Simulation summary

formula & case & functional & remark & result \\
\hline
α-cristobalite SiO2(101) with 4.9 single silanols per nm² & band of the bend of OH bonded to Hf and Si (mixed with the Si-O stretch of O bonded to Hf and Si; 2 modes per cell) at the reacting site after the step O-HfCl3* + NH3 → O-HfCl2(NH2)* + HCl (earlier: HfCl4 binds at O-H and loses Cl as HCl), 1.6 nm² cell & rev-vdW-DF2 & not checked against measurements; the product may have lower forms & infrared band strength per cell for out-of-plane polarisation 460 km/mol \\
clean Si(111)-2×2 with adatoms & band of the rock of SiH3 bonded to Si (2 modes per cell) at the reacting site after the step Si2H6(g) → Si2H5* + H* (at an adatom and the nearest rest atom (bare Si and bare Si)), 1.5 nm² cell & rev-vdW-DF2 & not checked against measurements; the product may have lower forms & infrared band strength per cell for out-of-plane polarisation 12 km/mol \\
hydroxylated α-Al2O3(0001) with a bridging OH density of 15.3 nm⁻² & band of the O-H stretch of hydrogen-bonded OH bonded to two Al and Hf (2 modes per cell) at the reacting site before the step O-H* + O-HfCl3* → (O)2HfCl2* + HCl (earlier: HfCl4 binds at O-H and loses Cl as HCl), 1.4 nm² cell & PBEsol & not checked against measurements; rough, from few k-points & IR band intensity per simulation cell (sum over both field directions parallel to the surface) 2100 km/mol \\
β-Si3N4(0001) surface terminated with 6.0 NH2 and 6.0 NH per nm² & band of the bend of NH bonded to two Si (the highest in wavenumber of 3 such; one mode per cell) at the reacting site after the step N-H* + SiMe2(NMe2)2 → N-SiMe2(NMe2)* + HNMe2, 1.5 nm² cell & PBEsol & not checked against measurements; the product may have lower forms; rough, from few k-points & IR band intensity per simulation cell (sum over both field directions parallel to the surface) 5.2 km/mol \\